gaseous IrI2 / ωB97M-V//PBE0-D3(BJ) (remark: spin-orbit coupling is treated only roughly) / ground-state 2S+1 4
(La, Sc) co-substituted perovskite SrTiO3 (2 La on Sr sites and 2 Sc on Ti sites per 8 formula units), one quasi-random cell, stress-free, space group Cc, pseudocubic axes a ≤ b ≤ c, single domain at 0 K and fixed strain / r2SCAN+rVV10 with PBEsol's Born charges and ε∞ (remark: this method missed its lab check; the cell is polar, so this may be a frozen ferroelectric's response; omits the quantum motion that keeps real SrTiO3 non-polar) / smallest principal component of the static permittivity tensor 71.2 / median eigenvalue of the static permittivity tensor εs 71.6 / max. principal static k-value 89.1
In2O3(111) (bixbyite, Ia-3, fluorinated surface, 3.4 F/nm²), reaction In* + F* + SiCl4(g) → InCl* + SiFCl3(g) at a top In atom (originally bonded to 3 O and 3 F), lateral cell area of 1.78 nm² / HSE06-D3(BJ)//r2SCAN+rVV10 (remark: not checked against measurements) / ligand-uptake reaction energy -1.01 eV
reaction Ru(EtCp)(dmpd)* + O* → Ru(dmpd)* + cyclo[C(CH2CH3)(O)CHCHCHCH]* on Ru(0001), dmpd: 2,4-dimethylpentadienyl / optB88-vdW//rev-vdW-DF2 (remark: the same calculation in rev-vdW-DF2 missed its lab check; an adsorbed state has a lower form, perhaps behind a barrier; a lower path, on which other bonds change too, may exist; a lower minimum lies just before the saddle; only an estimate, as no saddle converged) / reaction barrier referenced to the separately adsorbed reactants 2.34 eV
the gas-phase ion-pair formation e⁻ + Mg(NH2)(OtBu) → Mg(NH2)⁻ + OtBu⁺ (rearranged) + e⁻ / r2SCAN-D4//ωB97X-D3(BJ) (remark: not checked against measurements) / reaction threshold energy from thermochemistry at 0 K 8.94 eV
layer of adsorbed NH3 on Si/Ti-terminated C54-phase TiSi2(131) (lattice parameters a < b < c), simulation cell of 1.11 nm² in the surface plane / rev-vdW-DF2 (remark: not checked against measurements) / average chemisorption or physisorption energy per adsorbate at 0.9 per nm², negative if bound -1.45 eV / average chemisorption or physisorption energy per adsorbate at 3.6 per nm², negative if bound -1.12 eV / average chemisorption or physisorption energy per adsorbate at 5.4 per nm², negative if bound -0.86 eV / average chemisorption or physisorption energy per adsorbate at 6.3 per nm², negative if bound -0.77 eV
tantalum impurity at the Σ5 (310)[001] symmetric tilt boundary in fcc copper, 1.24 solute atoms/nm² / RPBE (remark: the same calculation in r2SCAN missed its lab check) / min. E_seg, E(most stable segregation site) − E(most stable site in bulk Cu) -0.82 eV
0.463 at.% B-substituted Ge (Fd-3m, impurity density 2.0×10²⁰ cm⁻³), non-SOC calculation, ordered array of neutral impurities, host at its undoped r2SCAN lattice constants, conduction band edge defined at L / TASK on r2SCAN geometries (remark: the same calculation in HSE06 missed its lab check; the band edge that is followed isn't the host's outermost in this method) / computed doping-induced band gap change between the host-like band edges -0.012 eV
gaseous WI5, name: tungsten pentaiodide / ωB97M-V without VV10//ωB97X-D3(BJ) (remark: not checked against measurements) / orientationally averaged static electronic polarizability 34.0 Å3
amorphous In-Ga-Zn oxide (In:Ga:Zn = 3:2:1), nearest metal to an H on metal at an O vacancy holding one H (charge -1; with two electrons trapped on metals) / LAK on r2SCAN geometries (remark: such values missed their lab check, which had only other elements; a learned potential made the glass; most sites may ionize in a larger cell; some sites include a lasting rearrangement of the glass; most sites are probably less stable than at charge +1) / mean absolute ¹¹⁵In NQCC (C_Q) for 4 sites occupied by In 237 MHz / minimum magnitude of the ¹¹⁵In quadrupolar coupling constant C_Q over 4 In sites 111 MHz / largest absolute ¹¹⁵In quadrupole coupling constant C_Q among 4 sites where the atom is In 367 MHz / standard deviation (1σ) of the magnitude of the ¹¹⁵In quadrupolar coupling constant C_Q over 4 In sites 122 MHz
SiOCH, modeled as methylated amorphous SiO2 with 2.8 Si-CH3 and 1.4 OH per nm², bis(cyclopentadienyl)ruthenium adsorbed, lateral cell area: 1.45 nm² / transition-state theory on HSE06-D3(BJ)//r2SCAN+rVV10 (remark: not checked against measurements; one patch of a glass that a learned potential made; the slab may have a lower form) / Arrhenius activation energy of molecular desorption at 250 °C 0.72 eV / log10 of the rate coefficient for molecular desorption in s⁻¹ at 150 °C 8.0 / log10 of the rate coefficient for molecular desorption in s⁻¹ at 250 °C 9.6 / log10 of the rate coefficient for molecular desorption in s⁻¹ at 350 °C 10.7 / log10 of the rate coefficient for molecular desorption in s⁻¹ at 450 °C 11.5
a-InGaZnO4 with an OH site density of 6.9 sites/nm², reaction O-H* + Ru(EtCp)2 → O-Ru(EtCp)* + EtCpH (Ru(EtCp)2 = bis(ethylcyclopentadienyl)ruthenium), lateral cell area: 1.16 nm² / HSE06-D3(BJ)//r2SCAN+rVV10 (remark: r2SCAN+rVV10 missed its lab check on barriers; one patch of a glass that a learned potential made; the slab has a lower form) / transition-state level, with the zero of energy at the separated reactants 0.72 eV
gaseous SbCl2I, name: dichloroiodoantimony / binary-encounter-Bethe (BEB) theory on Hartree-Fock orbitals with an ωB97M-V threshold (remark: not checked against measurements) / total electron-impact ionization cross section at 10 eV 0.0505 Å² / total electron-impact ionization cross section at 12 eV 0.874 Å² / total electron-impact ionization cross section at 15 eV 3.11 Å² / total electron-impact ionization cross section at 20 eV 7.08 Å² / total electron-impact ionization cross section at 30 eV 11.8 Å² / total electron-impact ionization cross section at 50 eV 14.9 Å²
amorphous In-Ga oxide (In:Ga = 2:1), In atom (bonded to 6 O; 2.75 Å from the defect) at interstitial H (charge +1; as a hydroxyl; nearest metals In at 2.5 Å, In at 2.6 Å, Ga at 2.6 Å, In at 2.6 Å and In at 2.7 Å) / r²SCAN (remark: such values missed their lab check, which had only other elements; a learned potential made the glass) / QCC C_Q for In-115 -54 MHz / η (EFG) 0.84
the reaction CH2CH* → CH2C* + H* on Ni/Si-terminated NiSi(111) / harmonic transition-state theory on r2SCAN+rVV10//rev-vdW-DF2 (remark: the same calculation in rev-vdW-DF2 missed its lab check on barriers) / log10 of the forward rate constant in s⁻¹ at 200 °C -7.5 / log10 of the forward rate constant in s⁻¹ at 300 °C -3.8 / log10 of the forward rate constant in s⁻¹ at 400 °C -1.2 / log10 of the reverse rate coefficient in s⁻¹ per surface site at 300 °C, for unit coverages of the reacting species -1.6
gaseous SiCl3(O2CH)⁻, doublet, anion of: trichloro(formato)silane / ωB97X-D3(BJ) / Hirshfeld charge on Si 0.23 e / lowest Hirshfeld (stockholder) charge at any one chlorine centre -0.32 e / Hirshfeld charge of the most positive chlorine atom -0.22 e / Hirshfeld charge on the formato ligand -0.38 e / Hirshfeld spin population on the Si atom 0.54 / lowest Hirshfeld spin population on a single Cl atom 0.05
gas-phase dissociative electron attachment e⁻ + GaMeI2 → GaI2⁻ + CH3 / r2SCAN-D4//ωB97X-D3(BJ) (remark: not checked against measurements) / reaction threshold energy from thermochemistry at 0 K -0.30 eV
oxygen interstitial defect in amorphous In-Ga-Zn oxide of metal composition In:Ga:Zn = 2:1:2, where the defect of charge 0 is a peroxide species, first O coordinated to Zn at 1.95 Å and In at 2.14 Å, second to In at 2.17 and 2.34 Å, EF at the bottom of the conduction band, with respect to 1/2 O2 / HSE06 (remark: a learned potential made the glass; not checked against measurements, and a related check on crystals missed; a single hole may be bound too weakly; one site in one model) / E^f (q = -1) 0.81 eV
(In, Ta) co-doped rutile TiO2 with 2 In and 2 Ta on Ti sites in 8 formula units, lowest arrangement found, stress-free, space group Ima2, the ideal rutile cell's axes a ≤ b / r2SCAN+rVV10 (remark: not checked against measurements; undoped rutile TiO2 comes out much too soft; includes local shifts around the defects) / mean polar off-centring of titanium along the a axis 0.000 Å / mean Ti polar displacement along the b axis 0.000 Å / mean Ti polar displacement along the c axis 0.057 Å / ionic polarization P_ion (nominal charges) 9.4 μC cm⁻²
CH3CH on the (111) surface of nickel / rev-vdW-DF2 / net atoms-in-molecules (AIM) charge of the adsorbate -0.30 e / ΔΦ upon adsorption (1 adsorbate per 0.85 nm²) -0.58 eV / highest unscaled harmonic adsorbate frequency ω_max 3008 1/cm
gaseous TaF, name: tantalum monofluoride / ωB97M-V//ωB97X-D3(BJ) (remark: not checked against measurements; includes a large, rough spin-orbit shift) / VIE 7.79 eV / IE_ad 7.74 eV / vertical electron affinity (VEA) 0.47 eV / AEA 0.55 eV / vertical detachment energy (VDE) of the anion 0.65 eV
gaseous TeMe(SMe), name: (methanethiolato)(methyl)tellurium / PBE0-D3(BJ)//ωB97X-D3(BJ) (remark: not checked against measurements) / VIE 8.05 eV / IE_ad 7.54 eV / AEA 0.61 eV / vertical detachment energy (VDE) of the anion 1.54 eV
formation of Al(N(CH3)2)2Cl* and Rh(CO)2* from Al(N(CH3)2)2* and RhCl(CO)2* on the Al/Rh termination of RhAl(110) / optB88-vdW//rev-vdW-DF2 (remark: this method puts whole depositions too far uphill) / ΔE of reaction with adsorbates at infinite separation -1.05 eV
amorphous Si3N4 with 4.3 NH2 and 4.3 NH per nm², bis(tert-butylimido)bis(dimethylamido)molybdenum adsorbed on a full inhibitor layer of acetic acid (bound by AcOH + NH2* → C2H3O2* + NH3; 4.3 per nm²), 1.16 nm² cell / transition-state theory on r2SCAN+rVV10 (remark: not checked against measurements; crowded by its periodic images; one patch of a glass that a learned potential made; the slab has a lower form; with estimated vibrations) / Arrhenius activation energy of molecular desorption at 250 °C 0.84 eV / log10 of the desorption prefactor of the molecularly adsorbed species in s⁻¹ at 250 °C 19.7 / log10 of the rate coefficient for molecular desorption in s⁻¹ at 150 °C 9.7 / log10 of the rate coefficient for molecular desorption in s⁻¹ at 250 °C 11.7 / log10 of the rate coefficient for molecular desorption in s⁻¹ at 350 °C 12.9
4H-SiC (P63mc), Y on Si's site, 4H polytype, charge 0, spin 1/2, on the quasi-cubic site of Si, about Cs symmetry, nucleus: C with 4 Si at 1.86 to 1.90 Å, 2.72 Å from the atom with the most spin, mean of 2 alike / PBEsol on HSE06 geometries / isotropic HFCC for ¹³C 7.79 MHz / anisotropic ¹³C HFC A_aniso (A∥ = A_iso + 2A_aniso) 6.45 MHz / integrated spin magnetization in the atom's Voronoi volume 0.058 electrons
isolated neutral C–Mn diatomic system, lowest-lying state found, central collision (b = 0), energy in the centre-of-mass frame / scalar-relativistic r2SCAN (remark: not checked against measurements) / minimum interatomic separation R_min in a collision at 1 eV 1.207 Å / minimum interatomic separation R_min in a collision at 3 eV 1.156 Å / minimum interatomic separation R_min in a collision at 10 eV 1.043 Å / minimum interatomic separation R_min in a collision at 30 eV 0.889 Å / minimum interatomic separation R_min in a collision at 100 eV 0.698 Å / minimum interatomic separation R_min in a collision at 300 eV 0.520 Å
the aqueous conversion of [MoCl(OH)3(H2O)2] (distorted octahedral, triplet) to [MoOCl(OH)(H2O)3] (octahedral, singlet), balanced by liquid water / LC-ωPBE-D3(BJ)/SMD//B3LYP-D4 with no outer waters (remark: not checked against measurements) / change in standard Gibbs free energy at 25 °C 38.2 kJ mol⁻¹
θ-CuAl2 (I4/mcm), Au on Al's site / PBEsol (remark: not checked against measurements) / algebraically smallest eigenvalue of Pij, the elastic dipole tensor (positive if the crystal expands) -2.1 eV / intermediate eigenvalue of the elastic dipole tensor (positive for lattice expansion) 0.4 eV / largest eigenvalue of the defect force-dipole tensor (positive when the defect expands the lattice) 3.0 eV
O2 on W(110) with one threefold-hollow O per two surface W atoms in a (2×1) arrangement, coverage 0.88 per nm², reacted: split into 2 × O (on W), 1 O-O bond opened / RPBE (remark: not checked against measurements; other products may be lower) / adsorption energy with surface reaction, referenced to the gas-phase molecule (exothermic negative) -6.88 eV
lanthanum telluride (LaTe2) (Pma2, no. 28), r²SCAN meta-GGA geometry, axes labelled c, a, b from longest to shortest / r²SCAN (remark: without dispersion, so weakly bound layers or chains may lie too far apart; its Fermi surface is small, so slight doping could change this greatly) / vF (Fermi-surface average) 3.91 ×10⁵ m/s
aluminum-doped P6₃mc ZnO with 1.39% substitution on the zinc sublattice (5.9×10²⁰ dopant atoms/cm³), periodically repeated neutral dopants, lattice constants fixed at the undoped r2SCAN values, no SOC / TASK on r2SCAN geometries (remark: not checked against measurements) / Fermi velocity relative to that of the undoped band, corrected for supercell zone folding 1 / Fermi-surface spectral weight of the unfolded band 99 % / Al-derived fraction of the band at the Fermi level EF 0.3 % / site-projected band weight at the Fermi surface (replaced atom, before doping) 0.7 %
gaseous GaH2⁺, singlet, cation of: gallium dihydride / ωB97X-D3(BJ) / harmonic frequency ω_1 (of 4 modes, lowest first) 687 1/cm / harmonic frequency ω_2 (of 4 modes, lowest first) 687 1/cm / harmonic frequency ω_3 (of 4 modes, lowest first) 2153 1/cm / harmonic frequency ω_4 (of 4 modes, lowest first) 2224 1/cm